compound & symmetry & case & theory & remark & result \\
\hline
Ta$_{3}$B$_{2}$ & P4/mbm, no. 127 & substitutional Sb on the Ta site (12-fold site), 1-in-18 replacement & DFT (PBEsol) & - & density of states N(E) averaged over approximately E$_{F}$ ± 0.4 eV 0.294 states/eV per atom \\
Pt$_{3}$CoCa$_{2}$Si$_{4}$ & P$\bar{4}$m2, no. 115 & neutral interstitial Ca, 30-atom supercell & r²SCAN+rVV10 & - & density of states N(E) averaged over approximately E$_{F}$ ± 0.4 eV 0.391 states/eV per atom; spin polarization near E$_{F}$ 2.15 %; maximum spin magnetic moment on a single atom 0.877 μ_B \\
Pt$_{2}$MnZr & I4/mmm, no. 139 & - & DFT (PBEsol) & - & density of states N(E) averaged over approximately E$_{F}$ ± 0.4 eV 0.680 states/eV per atom; spin polarization near E$_{F}$ -44.96 %; maximum spin magnetic moment on a single atom 3.376 μ_B \\
SnZrS$_{2}$Se$_{2}$ & C2/m, no. 12 & - & rev-vdW-DF2 & doubtful: it relaxed to a cell whose proportions differ from the given one's by over 8% & density of states N(E) averaged over approximately E$_{F}$ ± 0.4 eV 0.316 states/eV per atom \\
SnPt$_{2}$MgSr & I$\bar{4}$m2, no. 119 & - & HSE06 hybrid DFT & - & density of states N(E) averaged over approximately E$_{F}$ ± 0.4 eV 0.383 states/eV per atom \\
Ba4Fe3PbO12 & Im-3m & - & r2SCAN meta-GGA & - & density of states N(E) averaged over approximately E$_{F}$ ± 0.4 eV 0.107 states/eV per atom; maximum spin magnetic moment on a single atom 3.341 μ_B \\
CoCuIn & Cmcm & - & DFT-LDA & - & density of states N(E) averaged over approximately E$_{F}$ ± 0.4 eV 0.838 states/eV per atom; maximum spin magnetic moment on a single atom 1.107 μ_B \\
Ir$_{3}$NbY$_{2}$ & P6$_{3}$/mmc, no. 194 & substitutional Sc on the Y site, 1-in-12 replacement & DFT (PBEsol) & - & density of states N(E) averaged over approximately E$_{F}$ ± 0.4 eV 0.684 states/eV per atom \\
InPd$_{4}$Sr$_{2}$As$_{3}$ & C222, no. 21 & substitutional Na on the Sr site, 1-in-6 replacement & DFT (PBEsol) & - & density of states N(E) averaged over approximately E$_{F}$ ± 0.4 eV 0.523 states/eV per atom \\
monoclinic TaTe$_{2}$ & C2/m, no. 12 & substitutional La on the Ta site (site 1 of 2), 1-in-9 replacement & TM & - & density of states N(E) averaged over approximately E$_{F}$ ± 0.4 eV 0.518 states/eV per atom \\
Ni$_{12}$Pd$_{2}$Ge$_{7}$ & P$\bar{6}$, no. 174 & neutral Ni-on-Ge antisite (site 1 of 3), 42-atom supercell & r2SCAN meta-GGA & - & density of states N(E) averaged over approximately E$_{F}$ ± 0.4 eV 0.530 states/eV per atom; spin polarization near E$_{F}$ -17.07 %; net magnetic moment of the simulation cell (spin only) 2.459 μ_B; maximum spin magnetic moment on a single atom 0.981 μ_B \\
VTaSi & P$\bar{6}$2m, no. 189 & neutral vanadium-on-Si antisite (9-fold site), 27-atom supercell & DFT (PBEsol) & - & density of states N(E) averaged over approximately E$_{F}$ ± 0.4 eV 0.795 states/eV per atom; net magnetic moment of the simulation cell (spin only) 0.000 μ_B; maximum spin magnetic moment on a single atom 0.000 μ_B \\